Calculations on a bilayer of GaSe-type GaInTe2 (Te-Ga-In-Te from the bottom) in AbbA AccA stacking (site letters run upward through the stack, cations lowercase and anions uppercase) with rev-vdW-DF2 (remark: not checked against measurements) yield an electrostatic potential jump from the vacuum below to the vacuum above of -130.4 mV.
With rev-vdW-DF2, we obtain for a bilayer of SnSSe (S-Sn-Se from the bottom) on GaSe in AbbA BcA stacking (sites lettered from the bottom, anions in capitals, strained to a common lattice) (remark: not checked against measurements) an electrostatic potential jump from the vacuum below to the vacuum above of 136.7 mV, a rigid-layer shear (C) mode frequency of 16.4 1/cm and an interlayer breathing frequency ω_LB in the rigid-layer model of 27.8 1/cm.
With optB86b-vdW, we obtain for a bilayer of GaSe-type Ga2SSe (Se-Ga-Ga-S from the bottom) on GaS in AbbA BaaB stacking (sites lettered from the bottom, anions in capitals, strained to a common lattice) (remark: not checked against measurements) an electrostatic potential jump from the vacuum below to the vacuum above of -239.0 mV, a rigid-layer shear (C) mode frequency of 14.2 1/cm and an interlayer breathing frequency ω_LB in the rigid-layer model of 29.0 1/cm.
Calculations on a bilayer of GaSe-type GaInS2 (S-Ga-In-S from the bottom) on GaSe in AbbA CaaC stacking (sites lettered from the bottom, anions in capitals, strained to a common lattice) with rev-vdW-DF2 (remark: not checked against measurements) yield an electrostatic potential jump from the vacuum below to the vacuum above of -334.8 mV, a rigid-layer shear (C) mode frequency of 14.1 1/cm and an interlayer breathing frequency ω_LB in the rigid-layer model of 26.0 1/cm.
With HSE06-D3(BJ) on r²SCAN+rVV10 geometries, we obtain for SnSSe on ZrS2 with the S plane at the interface (S-Sn-Se upward), AbC BcA stacking (bottom-up stacking notation, uppercase anions, strained into a commensurate 1×1 cell) (remark: not checked against measurements) an electrostatic potential jump from the vacuum below to the vacuum above of 275.3 mV.
With optB86b-vdW, we obtain for a PtSSe-GaS heterobilayer in AbbA BcA stacking with PtSSe uppermost, its S atoms at the interface, Pt in the middle and Se outermost (bottom-up stacking notation, uppercase anions, strained into a commensurate 1×1 cell) (remark: not checked against measurements) an electrostatic potential jump from the vacuum below to the vacuum above of 473.4 mV, a rigid-layer shear (C) mode frequency of 18.6 1/cm and an interlayer breathing frequency ω_LB in the rigid-layer model of 28.7 1/cm.
With optB86b-vdW, we obtain for a HfSe2-supported HfSSe layer (S-Hf-Se upward) in AbC BaC registry (bottom-up stacking notation, uppercase anions, strained into a commensurate 1×1 cell) (remark: not checked against measurements) an electrostatic potential jump from the vacuum below to the vacuum above of -60.9 mV, a rigid-layer shear (C) mode frequency of 11.8 1/cm and an interlayer breathing frequency ω_LB in the rigid-layer model of 27.9 1/cm.
With optB86b-vdW, we obtain for a bilayer of H-MoSTe (S-Mo-Te from the bottom) in AbA BaB stacking (sites lettered from the bottom, anions in capitals) (remark: not checked against measurements; rough, as the gap is nearly or fully closed) an electrostatic potential jump from the vacuum below to the vacuum above of 2569.4 mV, a rigid-layer shear (C) mode frequency of 18.3 1/cm and an interlayer breathing frequency ω_LB in the rigid-layer model of 31.5 1/cm.
With optB86b-vdW, we obtain for a PtSSe (S-Pt-Se from the bottom) on SnS2 bilayer midway between AbC AbC and AbC BcA stacking (bottom-up stacking notation, uppercase anions, strained into a commensurate 1×1 cell) (remark: not checked against measurements) an electrostatic potential jump from the vacuum below to the vacuum above of 625.9 mV.
With rev-vdW-DF2, we obtain for an antiparallel bilayer of GaSe-type AlSe on ZrS2 in AbC BaaB stacking (sites lettered from the bottom, anions in capitals, strained to a common lattice) (remark: not checked against measurements) an electrostatic potential jump from the vacuum below to the vacuum above of 31.8 mV, a rigid-layer shear (C) mode frequency of 13.3 1/cm and an interlayer breathing frequency ω_LB in the rigid-layer model of 33.9 1/cm.
Calculations on a parallel-stacked CdCl2 (top)/HfSe2 (bottom) bilayer in the AbC BcA configuration (bottom-up stacking notation, uppercase anions, strained into a commensurate 1×1 cell) with optB86b-vdW (remark: not checked against measurements) yield an electrostatic potential jump from the vacuum below to the vacuum above of 21.7 mV, a rigid-layer shear (C) mode frequency of 12.4 1/cm and an interlayer breathing frequency ω_LB in the rigid-layer model of 29.5 1/cm.
With HSE06-D3(BJ) on r²SCAN+rVV10 geometries, we obtain for SnSSe (S-Sn-Se from the top) on SnSe2 in the AbC CbA stacking (bottom-up stacking notation, uppercase anions, strained into a commensurate 1×1 cell) (remark: not checked against measurements) an electrostatic potential jump from the vacuum below to the vacuum above of -312.2 mV.